freestanding (111)-oriented nonpolar Pbcn ZrO2 thin film with a thickness of 5 cation layers, indexed on a 5.0 × 5.6 × 5.2 Å cell, with 1 HF taken up on each face per 48 Å² cell by r2SCAN on r2SCAN+rVV10 geometries (remark: not checked against measurements; the Pbcn crystal isn't quite a minimum; the bare film is only metastable; it may have no barrier to the lower form; only metastable) → mean HF uptake energy per molecule, relative to the adsorbate-free film (negative if downhill) -2.349 eV